First-principles data

Bi₂Te₂Se, 2D slab, in the Bi₂Te₂S lattice | HSE06@PBE | calculated band-gap energy: 1.56 eV